Relaxed structures from a DFT study of atomic H adsorbed on Mo(321) precovered with 1.8 PhEt per nm²

They can include metastable forms and reference structures, such as a clean host or a free molecule. Learned potentials proposed many of the starting structures, and made any amorphous part.

A slab (C24H31Mo99), relaxed in rev-vdW-DF2 with the first 45 atoms held:
154
Lattice="13.6343 0 0 -5.9991 12.2436 0 0 0 27.5" pbc="T T F"
Mo 0 0 6
Mo 2.363 1.36 6
Mo 4.727 2.721 6
Mo 7.09 4.081 6
Mo 9.453 5.442 6
Mo -1.818 6.802 6
Mo 0.545 8.162 6
Mo 2.909 9.523 6
Mo 5.272 10.883 6
Mo 9.271 0.291 6.841
Mo 11.635 1.652 6.841
Mo 0.364 3.012 6.841
Mo 2.727 4.373 6.841
Mo 5.09 5.733 6.841
Mo 7.453 7.093 6.841
Mo -3.818 8.454 6.841
Mo -1.454 9.814 6.841
Mo 0.909 11.175 6.841
Mo 4.908 0.583 7.683
Mo 7.272 1.943 7.683
Mo 9.635 3.304 7.683
Mo -1.636 4.664 7.683
Mo 0.727 6.025 7.683
Mo 3.09 7.385 7.683
Mo 5.454 8.745 7.683
Mo 7.817 10.106 7.683
Mo -3.454 11.466 7.683
Mo 0.545 0.875 8.525
Mo 2.909 2.235 8.525
Mo 5.272 3.595 8.525
Mo 7.635 4.956 8.525
Mo 9.998 6.316 8.525
Mo -1.272 7.677 8.525
Mo 1.091 9.037 8.525
Mo 3.454 10.397 8.525
Mo 5.817 11.758 8.525
Mo 9.817 1.166 9.366
Mo 12.18 2.526 9.366
Mo 0.909 3.887 9.366
Mo 3.272 5.247 9.366
Mo 5.636 6.608 9.366
Mo 7.999 7.968 9.366
Mo -3.272 9.328 9.366
Mo -0.909 10.689 9.366
Mo 1.454 12.049 9.366
Mo 3.085 0.114 10.226
Mo 5.451 1.473 10.217
Mo 7.812 2.837 10.205
Mo 10.181 4.192 10.223
Mo -1.089 5.555 10.214
Mo 1.273 6.915 10.206
Mo 3.634 8.274 10.223
Mo 5.999 9.64 10.216
Mo -5.273 11 10.211
Mo 1.112 1.776 11.045
Mo 3.468 3.132 11.04
Mo 8.202 5.853 11.037
Mo -3.074 7.215 11.037
Mo 1.659 9.934 11.036
Mo 4.014 11.29 11.036
Mo 12.373 0.418 11.09
Mo 5.83 4.492 11.087
Mo -0.713 8.574 11.086
Mo 8.017 0.688 11.87
Mo 10.344 2.052 11.891
Mo -0.898 3.419 11.9
Mo 1.481 4.769 11.868
Mo 3.826 6.148 11.919
Mo 6.194 7.496 11.873
Mo 8.563 8.851 11.868
Mo -2.721 10.228 11.922
Mo -0.356 11.574 11.875
Mo 3.691 0.965 12.761
Mo 6.003 2.337 12.768
Mo 8.391 3.737 12.767
Mo 10.774 5.039 12.751
Mo -0.55 6.423 12.764
Mo 1.842 7.818 12.766
Mo 4.238 9.128 12.759
Mo 6.54 10.509 12.767
Mo -4.706 11.912 12.769
Mo 12.889 1.293 13.459
Mo 1.637 2.699 13.545
Mo 6.359 5.353 13.46
Mo 8.732 6.77 13.532
Mo -0.19 9.433 13.458
Mo 2.187 10.854 13.524
Mo 3.972 3.928 13.639
Mo -2.569 8.004 13.636
Mo 4.516 12.107 13.638
Mo 1.927 5.755 14.25
Mo 4.454 6.952 14.249
Mo -4.618 9.847 14.24
Mo 6.228 0.108 14.317
Mo 8.502 1.691 14.259
Mo 10.934 2.882 14.303
Mo -0.34 4.227 14.336
Mo 6.775 8.279 14.321
Mo -2.111 11.028 14.252
C 2.875 2.929 15.623
H -1.637 3.76 15.636
C 9.953 7.019 15.614
C 3.398 11.079 15.608
H 3.151 1.89 15.834
C 3.948 3.901 15.849
H 10.24 5.986 15.837
C 8.51 7.325 15.846
H 3.694 10.044 15.814
C 1.95 11.364 15.835
C 1.445 3.259 15.873
C -2.63 8.007 15.858
C 4.435 12.075 15.87
C 3.517 5.302 16.016
C -3.082 9.4 16.039
C 9.967 1.208 16.104
H 6.081 10.721 16.119
C 7.587 0.498 16.232
H 5.551 2.513 16.151
H -1.013 6.632 16.163
C 8.166 8.709 16.234
C 1.127 4.647 16.258
H 1.412 10.553 16.338
H 0.887 2.467 16.384
H 5.997 4.189 16.433
C 2.179 5.612 16.442
H 4.313 6 16.371
H 7.965 6.525 16.36
H -0.583 8.314 16.447
C -4.431 9.688 16.442
H -2.301 10.105 16.41
H 12.48 0.157 16.454
C 8.61 1.48 16.477
H 10.73 1.913 16.494
C 5.188 3.452 16.599
C -1.386 7.569 16.609
C 5.693 11.636 16.598
H 6.641 0.639 16.782
H 0.205 4.826 16.825
H 7.232 8.865 16.797
H 1.965 6.569 16.925
H -4.669 10.643 16.918
H 8.356 2.426 16.963
C 4.929 3.272 18.101
C -1.647 7.386 18.11
C 5.449 11.402 18.095
H 4.155 2.509 18.276
H -2.412 6.613 18.282
H 4.696 10.612 18.25
H 11.08 0.071 18.587
H 5.845 2.955 18.625
H 4.583 4.211 18.562
H -0.729 7.079 18.636
H -2.005 8.319 18.571
H 6.376 11.094 18.604

A slab (C24H31Mo99), relaxed in rev-vdW-DF2 with the first 45 atoms held:
154
Lattice="13.6343 0 0 -5.9991 12.2436 0 0 0 27.5" pbc="T T F"
Mo 0 0 6
Mo 2.363 1.36 6
Mo 4.727 2.721 6
Mo 7.09 4.081 6
Mo 9.453 5.442 6
Mo -1.818 6.802 6
Mo 0.545 8.162 6
Mo 2.909 9.523 6
Mo 5.272 10.883 6
Mo 9.271 0.291 6.841
Mo 11.635 1.652 6.841
Mo 0.364 3.012 6.841
Mo 2.727 4.373 6.841
Mo 5.09 5.733 6.841
Mo 7.453 7.093 6.841
Mo -3.818 8.454 6.841
Mo -1.454 9.814 6.841
Mo 0.909 11.175 6.841
Mo 4.908 0.583 7.683
Mo 7.272 1.943 7.683
Mo 9.635 3.304 7.683
Mo -1.636 4.664 7.683
Mo 0.727 6.025 7.683
Mo 3.09 7.385 7.683
Mo 5.454 8.745 7.683
Mo 7.817 10.106 7.683
Mo -3.454 11.466 7.683
Mo 0.545 0.875 8.525
Mo 2.909 2.235 8.525
Mo 5.272 3.595 8.525
Mo 7.635 4.956 8.525
Mo 9.998 6.316 8.525
Mo -1.272 7.677 8.525
Mo 1.091 9.037 8.525
Mo 3.454 10.397 8.525
Mo 5.817 11.758 8.525
Mo 9.817 1.166 9.366
Mo 12.18 2.526 9.366
Mo 0.909 3.887 9.366
Mo 3.272 5.247 9.366
Mo 5.636 6.608 9.366
Mo 7.999 7.968 9.366
Mo -3.272 9.328 9.366
Mo -0.909 10.689 9.366
Mo 1.454 12.049 9.366
Mo 3.093 0.117 10.214
Mo 5.449 1.472 10.229
Mo 7.814 2.834 10.215
Mo 10.177 4.196 10.205
Mo -1.091 5.555 10.222
Mo 1.271 6.916 10.212
Mo 3.636 8.274 10.208
Mo 6 9.636 10.224
Mo -5.269 10.999 10.215
Mo 12.376 0.413 11.037
Mo 3.477 3.136 11.042
Mo 5.83 4.493 11.041
Mo -3.069 7.215 11.037
Mo -0.712 8.576 11.038
Mo 4.022 11.295 11.038
Mo 1.103 1.777 11.09
Mo 8.195 5.853 11.088
Mo 1.651 9.934 11.084
Mo 8.018 0.693 11.875
Mo 10.384 2.047 11.868
Mo -0.911 3.431 11.917
Mo 1.463 4.78 11.883
Mo 3.841 6.133 11.866
Mo 6.187 7.505 11.921
Mo 8.557 8.858 11.876
Mo -2.703 10.212 11.868
Mo -0.348 11.587 11.922
Mo 3.66 1.011 12.795
Mo 6.079 2.32 12.76
Mo 8.366 3.708 12.768
Mo 10.749 5.11 12.764
Mo -0.492 6.41 12.758
Mo 1.82 7.784 12.765
Mo 4.207 9.189 12.762
Mo 6.599 10.487 12.76
Mo -4.734 11.867 12.76
Mo 1.597 2.662 13.47
Mo 8.722 6.723 13.461
Mo -2.542 8.136 13.535
Mo 2.175 10.802 13.463
Mo 4.552 12.217 13.534
Mo 12.884 1.212 13.635
Mo 4.019 4.067 13.561
Mo 6.347 5.286 13.645
Mo -0.202 9.367 13.635
Mo 10.833 3.047 14.241
Mo 4.287 7.126 14.239
Mo -2.247 11.198 14.245
Mo 6.278 0.136 14.259
Mo 8.596 1.475 14.328
H 3.343 2.291 14.261
Mo -0.305 4.243 14.259
Mo 2.037 5.576 14.32
Mo 6.8 8.309 14.251
Mo -4.497 9.648 14.32
C 11.776 0.226 15.611
C 5.234 4.321 15.639
C -1.317 8.39 15.619
C 10.331 0.524 15.848
H -1.03 7.356 15.838
C -2.759 8.694 15.85
H 6.068 11.437 15.833
C 12.824 1.218 15.857
H 5.521 3.291 15.876
C 3.793 4.636 15.866
C 6.287 5.314 15.865
C -0.265 9.378 15.859
C -1.27 2.608 16.043
C 5.831 6.707 16.035
C -0.717 10.771 16.045
H -5.18 12.1 16.149
C 9.982 1.906 16.238
H 7.911 3.949 16.179
C 3.447 6.02 16.243
H 1.355 8.006 16.152
C -3.103 10.079 16.236
C 11.014 2.89 16.446
H -0.491 3.317 16.414
H 3.238 3.841 16.375
H 8.334 5.634 16.446
C 4.483 6.998 16.444
H 6.613 7.417 16.4
H -3.304 7.894 16.363
H 1.782 9.687 16.444
C -2.067 11.057 16.448
H 0.064 11.476 16.418
H 3.793 11.965 16.364
H 1.231 1.541 16.452
C 0.437 0.785 16.605
C 7.534 4.887 16.618
C 0.982 8.939 16.606
H 9.047 2.057 16.802
H 2.509 6.18 16.797
H -4.042 10.236 16.793
H 10.772 3.844 16.921
H 4.247 7.959 16.908
H -2.308 12.014 16.92
C 0.176 0.586 18.105
C 7.279 4.719 18.122
C 0.726 8.749 18.107
H 6.51 3.952 18.305
H -0.04 7.976 18.278
H 7.05 12.051 18.27
H 1.095 0.28 18.629
H -0.188 1.513 18.573
H 8.197 4.415 18.648
H 6.925 5.659 18.575
H 1.646 8.439 18.628
H 0.371 9.681 18.573

A slab (C24H31Mo99), relaxed in rev-vdW-DF2 with the first 45 atoms held:
154
Lattice="13.6343 0 0 -5.9991 12.2436 0 0 0 27.5" pbc="T T F"
Mo 0 0 6
Mo 2.363 1.36 6
Mo 4.727 2.721 6
Mo 7.09 4.081 6
Mo 9.453 5.442 6
Mo -1.818 6.802 6
Mo 0.545 8.162 6
Mo 2.909 9.523 6
Mo 5.272 10.883 6
Mo 9.271 0.291 6.841
Mo 11.635 1.652 6.841
Mo 0.364 3.012 6.841
Mo 2.727 4.373 6.841
Mo 5.09 5.733 6.841
Mo 7.453 7.093 6.841
Mo -3.818 8.454 6.841
Mo -1.454 9.814 6.841
Mo 0.909 11.175 6.841
Mo 4.908 0.583 7.683
Mo 7.272 1.943 7.683
Mo 9.635 3.304 7.683
Mo -1.636 4.664 7.683
Mo 0.727 6.025 7.683
Mo 3.09 7.385 7.683
Mo 5.454 8.745 7.683
Mo 7.817 10.106 7.683
Mo -3.454 11.466 7.683
Mo 0.545 0.875 8.525
Mo 2.909 2.235 8.525
Mo 5.272 3.595 8.525
Mo 7.635 4.956 8.525
Mo 9.998 6.316 8.525
Mo -1.272 7.677 8.525
Mo 1.091 9.037 8.525
Mo 3.454 10.397 8.525
Mo 5.817 11.758 8.525
Mo 9.817 1.166 9.366
Mo 12.18 2.526 9.366
Mo 0.909 3.887 9.366
Mo 3.272 5.247 9.366
Mo 5.636 6.608 9.366
Mo 7.999 7.968 9.366
Mo -3.272 9.328 9.366
Mo -0.909 10.689 9.366
Mo 1.454 12.049 9.366
Mo 3.091 0.12 10.207
Mo 5.45 1.472 10.223
Mo 7.809 2.837 10.216
Mo 10.172 4.191 10.214
Mo -1.093 5.551 10.222
Mo 1.273 6.919 10.218
Mo 3.638 8.28 10.21
Mo 5.997 9.642 10.222
Mo -5.268 10.997 10.21
Mo 3.476 3.138 11.04
Mo 5.833 4.494 11.04
Mo -3.067 7.208 11.038
Mo -0.713 8.575 11.038
Mo 12.372 0.415 11.076
Mo 1.11 1.784 11.066
Mo 8.19 5.854 11.089
Mo 1.65 9.938 11.091
Mo 4.026 11.306 11.061
Mo 8.023 0.692 11.889
Mo 10.365 2.072 11.871
Mo -0.93 3.422 11.868
Mo 1.463 4.777 11.896
Mo 3.841 6.127 11.866
Mo 6.188 7.506 11.919
Mo 8.555 8.852 11.873
Mo -2.711 10.211 11.869
Mo -0.364 11.589 11.916
Mo 3.656 1.031 12.764
Mo 6.04 2.334 12.752
Mo 8.367 3.716 12.773
Mo 10.747 5.077 12.777
Mo -0.503 6.395 12.756
Mo 1.81 7.782 12.767
Mo 4.194 9.161 12.766
Mo 6.596 10.476 12.751
Mo -4.715 11.857 12.753
Mo 1.6 2.65 13.448
Mo 12.911 1.278 13.519
Mo 4.005 4.064 13.54
Mo 8.719 6.72 13.457
Mo -2.549 8.128 13.54
Mo 2.162 10.777 13.454
Mo -0.22 9.366 13.636
Mo 4.553 12.148 13.591
Mo 6.332 5.286 13.652
Mo 6.213 0.16 14.243
Mo -2.258 11.216 14.246
Mo 8.508 1.54 14.278
Mo 10.911 2.926 14.285
Mo -0.346 4.306 14.283
Mo 2.016 5.572 14.337
Mo 4.289 7.111 14.252
Mo 6.809 8.312 14.252
Mo -4.5 9.639 14.326
C 12.208 0.266 15.613
C 5.226 4.291 15.628
C -1.335 8.393 15.62
H 0.763 5.02 15.666
H 7.121 11.903 15.65
H 5.504 3.252 15.838
H -1.052 7.36 15.847
C -2.781 8.701 15.848
C 4.962 11.805 15.796
C 3.793 4.613 15.872
C 6.294 5.266 15.861
C -0.282 9.378 15.863
C 9.777 0.328 16.008
C 12.302 1.671 15.978
C 5.857 6.666 16.026
H 4.97 10.735 16.004
C -0.731 10.77 16.054
C 9.845 1.778 16.241
H 7.897 3.885 16.18
H 1.328 7.994 16.159
C -3.121 10.09 16.232
H -0.353 2.048 16.294
C 3.468 6.001 16.256
C 11.149 2.414 16.416
H 3.238 3.819 16.382
C 4.516 6.97 16.446
H 6.65 7.366 16.385
H -3.322 7.905 16.372
H 1.769 9.671 16.45
H 0.048 11.476 16.424
H 2.898 12.031 16.37
H 8.336 5.562 16.463
C -2.08 11.062 16.452
C 7.527 4.824 16.625
C 0.961 8.931 16.61
H 9.03 2.217 16.833
H 2.545 6.174 16.824
H -4.061 10.257 16.784
H 4.296 7.922 16.936
H -2.317 12.018 16.925
H -1.396 4.109 17.156
H 10.482 4.287 17.239
C 11.303 3.564 17.387
C 7.255 4.648 18.124
C 0.704 8.741 18.111
H 6.483 3.881 18.295
H -0.065 7.971 18.28
H 6.898 5.586 18.577
H 1.621 8.425 18.632
H 0.353 9.674 18.579
H 8.166 4.34 18.661
C 11.329 3.093 18.848
H 12.167 2.401 19.02
H 10.399 2.566 19.107
H 11.44 3.946 19.535

A slab (C24H30Mo99), relaxed in rev-vdW-DF2 with the first 45 atoms held:
153
Lattice="13.6343 0 0 -5.9991 12.2436 0 0 0 27.5" pbc="T T F"
Mo 0 0 6
Mo 2.363 1.36 6
Mo 4.727 2.721 6
Mo 7.09 4.081 6
Mo 9.453 5.442 6
Mo -1.818 6.802 6
Mo 0.545 8.162 6
Mo 2.909 9.523 6
Mo 5.272 10.883 6
Mo 9.271 0.291 6.841
Mo 11.635 1.652 6.841
Mo 0.364 3.012 6.841
Mo 2.727 4.373 6.841
Mo 5.09 5.733 6.841
Mo 7.453 7.093 6.841
Mo -3.818 8.454 6.841
Mo -1.454 9.814 6.841
Mo 0.909 11.175 6.841
Mo 4.908 0.583 7.683
Mo 7.272 1.943 7.683
Mo 9.635 3.304 7.683
Mo -1.636 4.664 7.683
Mo 0.727 6.025 7.683
Mo 3.09 7.385 7.683
Mo 5.454 8.745 7.683
Mo 7.817 10.106 7.683
Mo -3.454 11.466 7.683
Mo 0.545 0.875 8.525
Mo 2.909 2.235 8.525
Mo 5.272 3.595 8.525
Mo 7.635 4.956 8.525
Mo 9.998 6.316 8.525
Mo -1.272 7.677 8.525
Mo 1.091 9.037 8.525
Mo 3.454 10.397 8.525
Mo 5.817 11.758 8.525
Mo 9.817 1.166 9.366
Mo 12.18 2.526 9.366
Mo 0.909 3.887 9.366
Mo 3.272 5.247 9.366
Mo 5.636 6.608 9.366
Mo 7.999 7.968 9.366
Mo -3.272 9.328 9.366
Mo -0.909 10.689 9.366
Mo 1.454 12.049 9.366
Mo 3.089 0.113 10.225
Mo 5.454 1.474 10.214
Mo 7.818 2.836 10.208
Mo 10.179 4.195 10.224
Mo -1.091 5.556 10.214
Mo 1.273 6.917 10.208
Mo 3.635 8.276 10.224
Mo 5.999 9.637 10.214
Mo -5.271 10.998 10.208
Mo 1.113 1.774 11.04
Mo 3.469 3.134 11.038
Mo 8.203 5.855 11.04
Mo -3.075 7.215 11.038
Mo 1.658 9.936 11.04
Mo 4.015 11.296 11.038
Mo 12.377 0.413 11.088
Mo 5.833 4.494 11.088
Mo -0.712 8.575 11.088
Mo 8.021 0.689 11.87
Mo 10.368 2.066 11.921
Mo -0.896 3.417 11.878
Mo 1.476 4.77 11.87
Mo 3.824 6.147 11.922
Mo 6.193 7.498 11.878
Mo 8.566 8.851 11.87
Mo -2.721 10.228 11.922
Mo -0.351 11.579 11.878
Mo 3.692 0.965 12.761
Mo 5.995 2.346 12.765
Mo 8.385 3.751 12.767
Mo 10.782 5.046 12.761
Mo -0.549 6.427 12.765
Mo 1.84 7.832 12.767
Mo 4.237 9.128 12.761
Mo 6.541 10.508 12.765
Mo -4.704 11.913 12.767
Mo 12.9 1.281 13.464
Mo 1.643 2.698 13.535
Mo 6.356 5.363 13.464
Mo 8.732 6.779 13.535
Mo -0.189 9.444 13.465
Mo 2.188 10.86 13.536
Mo 3.978 3.929 13.636
Mo -2.567 8.011 13.636
Mo 4.523 12.092 13.635
Mo 8.47 1.694 14.241
Mo 1.926 5.774 14.241
Mo -4.618 9.855 14.241
Mo 6.227 0.124 14.322
Mo 10.979 2.871 14.252
Mo -0.318 4.205 14.322
Mo 4.435 6.952 14.253
Mo 6.772 8.286 14.322
Mo -2.11 11.033 14.253
C 2.865 2.957 15.616
C 9.953 7.035 15.616
C 3.41 11.121 15.617
H 3.155 1.924 15.839
C 1.42 3.257 15.848
H 10.242 6.002 15.839
C 8.509 7.338 15.847
H 3.7 10.089 15.842
C 1.965 11.422 15.848
C 3.913 3.949 15.858
C -2.632 8.026 15.858
C 4.457 12.114 15.858
C 9.999 1.262 16.041
C 3.455 5.34 16.041
C -3.088 9.418 16.042
C 7.616 0.562 16.236
H 5.534 2.58 16.166
C 1.073 4.641 16.236
H -1.01 6.657 16.161
C 8.163 8.721 16.235
H 6.073 10.741 16.174
H 12.506 0.181 16.438
C 8.649 1.544 16.447
H 10.777 1.971 16.412
H 0.878 2.456 16.363
H 5.958 4.263 16.448
C 2.106 5.622 16.447
H 4.235 6.048 16.413
H 7.966 6.537 16.363
H -0.587 8.339 16.45
C -4.438 9.701 16.447
H -2.308 10.125 16.413
H 1.423 10.621 16.364
C 5.158 3.516 16.611
C -1.387 7.591 16.61
C 5.703 11.683 16.612
H 6.679 0.716 16.795
H 0.136 4.795 16.796
H 7.226 8.876 16.795
H 8.406 2.5 16.918
H 1.863 6.578 16.919
H -4.679 10.658 16.919
C 4.897 3.336 18.113
C -1.648 7.405 18.111
C 5.446 11.52 18.116
H 4.13 2.566 18.287
H -2.414 6.632 18.283
H 4.675 10.756 18.3
H 11.096 0.219 18.566
H 5.814 3.029 18.639
H 4.541 4.271 18.572
H -0.73 7.096 18.636
H -2.005 8.338 18.573
H 6.363 11.213 18.643
